Simulation summary

Q: What does MACE-MPA-0 (machine-learned potential) give for CuMg7O8 (No. 123)?
A: The G_Hill is 100.1 GPa, the Hill-averaged Young's modulus is 247.4 GPa, the C11 is 266.1 GPa, the C12 is 101.8 GPa, the C13 is 107.6 GPa and the C33 is 242.6 GPa.

Task: estimate the PET-OMat-S (machine-learned potential) result for CuHgSSe (No. 156).
Answer: G_Hill 12.77 GPa, Hill-averaged Young's modulus 35.64 GPa, C11 71.92 GPa, C12 47.76 GPa, C13 43.98 GPa and C33 95.64 GPa

Task: estimate the SevenNet-l3i5 (machine-learned potential) result for CdCu2GeTe4 (No. 40).
Answer: G_Hill 15.62 GPa, Hill-averaged Young's modulus 41.96 GPa, ν_VRH 0.343, vL (polycrystal) 3.358 km/s, isotropic aggregate VS 1.642 km/s and Debye temperature derived from elastic moduli 177.8 K

Task: estimate the SevenNet-0 (machine-learned potential) result for Heusler Co2MnSi (No. 225).
Answer: G_Hill 43.38 GPa, Hill-averaged Young's modulus 121.3 GPa, C11 212.8 GPa, C12 191.7 GPa, C44 99.67 GPa and ν_VRH 0.398

Task: estimate the PET-OMat-S (machine-learned potential) result for Zr2TaCu3 (P4/mmm).
Answer: G_Hill 28.25 GPa, Hill-averaged Young's modulus 79.17 GPa, C11 147.5 GPa, C12 130.9 GPa, C13 122.1 GPa and C33 158.1 GPa

Q: What does MACE-MPA-0 (machine-learned potential) give for Pd8Cd (I4/mmm)?
A: The G_Hill is 45.25 GPa, the Hill-averaged Young's modulus is 122.2 GPa, the C11 is 217.0 GPa, the C12 is 71.65 GPa, the C13 is 120.3 GPa and the C33 is 167.1 GPa.

Q: What does MACE-MPA-0 (machine-learned potential) give for Bi2Hf6P (No. 189)?
A: The G_Hill is 64.01 GPa, the Hill-averaged Young's modulus is 165.7 GPa, the C11 is 218.0 GPa, the C12 is 109.0 GPa, the C13 is 99.01 GPa and the C33 is 169.7 GPa.

Q: What does PBEsol+D3(BJ) give for CsH (No. 225) (on the lattice of RbH)?
A: The G_Hill is 10.36 GPa, the Hill-averaged Young's modulus is 26.59 GPa, the C11 is 60.87 GPa, the C12 is 0.15 GPa and the C44 is 4.03 GPa.

Q: What does MACE-MPA-0 (machine-learned potential) give for Ni6PTi (No. 123)?
A: The G_Hill is 76.72 GPa, the Hill-averaged Young's modulus is 202.1 GPa, the C11 is 267.1 GPa, the C12 is 141.3 GPa, the C13 is 150.5 GPa and the C33 is 243.0 GPa.

Q: What does PBEsol give for ClCs2N3 (No. 127)?
A: The G_Hill is 8.55 GPa, the Hill-averaged Young's modulus is 22.06 GPa, the C11 is 28.36 GPa, the C12 is 13.51 GPa and the C13 is 10.04 GPa.

Task: estimate the MEAM (force field) result for Cr2Fe (Fmmm).
Answer: G_Hill 95.25 GPa, Hill-averaged Young's modulus 244.2 GPa, ν_VRH 0.282, vL (polycrystal) 6.491 km/s, isotropic aggregate VS 3.577 km/s and Debye temperature derived from elastic moduli 520.1 K

Task: estimate the PET-OMat-S (machine-learned potential) result for LaIn2BiTe4 (P2/m).
Answer: G_Hill 13.74 GPa, Hill-averaged Young's modulus 34.90 GPa, ν_VRH 0.270, vL (polycrystal) 2.655 km/s, isotropic aggregate VS 1.491 km/s and Debye temperature derived from elastic moduli 148.9 K

Task: estimate the PET-OMAD-S (machine-learned potential) result for ordered Hg0.5Zn0.5S0.5Se0.5 (No. 160).
Answer: G_Hill 20.72 GPa, Hill-averaged Young's modulus 55.67 GPa, C11 83.09 GPa, C12 44.45 GPa, C13 42.07 GPa and C33 113.4 GPa

Q: What does PET-OMat-S (machine-learned potential) give for Fe3Ta (No. 225)?
A: The G_Hill is 68.58 GPa, the Hill-averaged Young's modulus is 182.1 GPa, the largest normal-mode wavenumber at the simulation cell's Brillouin-zone center is 255.2 cm^-1, the ν_VRH is 0.328, the vL (polycrystal) is 4.889 km/s and the isotropic aggregate VS is 2.474 km/s.

Task: estimate the PET-OMAD-S (machine-learned potential) result for Au7Ge (Fm-3m).
Answer: G_Hill 6.91 GPa, Hill-averaged Young's modulus 20.42 GPa, C11 151.9 GPa, C12 145.8 GPa, C44 11.93 GPa and ν_VRH 0.477

Q: What does PET-OMAD-S (machine-learned potential) give for Se8V9 (No. 1)?
A: The G_Hill is 58.16 GPa, the Hill-averaged Young's modulus is 146.0 GPa, the ν_VRH is 0.255, the vL (polycrystal) is 5.179 km/s, the isotropic aggregate VS is 2.970 km/s and the Debye temperature derived from elastic moduli is 388.6 K.

Q: What does MACE-MPA-0 (machine-learned potential) give for AgCu2PSe4 (P-42m)?
A: The G_Hill is 5.95 GPa, the Hill-averaged Young's modulus is 15.89 GPa, the C11 is 26.38 GPa, the C12 is 10.38 GPa, the C13 is 9.66 GPa and the C33 is 32.67 GPa.

Task: estimate the PET-OMat-S (machine-learned potential) result for BiNa3Sb2Sr3 (No. 189).
Answer: G_Hill 16.90 GPa, Hill-averaged Young's modulus 42.03 GPa, C11 42.95 GPa, C12 18.54 GPa, C13 16.40 GPa and C33 58.95 GPa

Task: estimate the MACE-MPA-0 (machine-learned potential) result for BiO2Sc (No. 166).
Answer: G_Hill 48.83 GPa, Hill-averaged Young's modulus 130.0 GPa, C11 208.8 GPa, C12 78.96 GPa, C13 61.85 GPa and C33 359.4 GPa

Task: estimate the MACE-MPA-0 (machine-learned potential) result for FeCo6Pd (Pmm2).
Answer: G_Hill 78.92 GPa, Hill-averaged Young's modulus 206.1 GPa, ν_VRH 0.306, vL (polycrystal) 5.565 km/s, isotropic aggregate VS 2.942 km/s and Debye temperature derived from elastic moduli 430.8 K

Task: estimate the PET-MAD-S 1.6 (machine-learned potential) result for Mo3NbAl2N2 (P3m1).
Answer: G_Hill 108.7 GPa, Hill-averaged Young's modulus 273.1 GPa, C11 297.3 GPa, C12 118.7 GPa, C13 113.1 GPa and C33 408.6 GPa

Q: What does rev-vdW-DF2 give for OSn (No. 62)?
A: The G_Hill is 12.16 GPa, the Hill-averaged Young's modulus is 29.86 GPa and the ν_VRH is 0.228.

Task: estimate the MACE-MPA-0 (machine-learned potential) result for LaGaO3 (Imma).
Answer: G_Hill 67.50 GPa, Hill-averaged Young's modulus 178.7 GPa, ν_VRH 0.323, vL (polycrystal) 6.070 km/s, isotropic aggregate VS 3.101 km/s and Debye temperature derived from elastic moduli 450.1 K

Q: What does PET-OMat-S (machine-learned potential) give for Fe3CoPdMn (P3m1)?
A: The G_Hill is 52.99 GPa, the Hill-averaged Young's modulus is 139.7 GPa, the C11 is 231.2 GPa, the C12 is 96.55 GPa, the C13 is 71.14 GPa and the C33 is 214.1 GPa.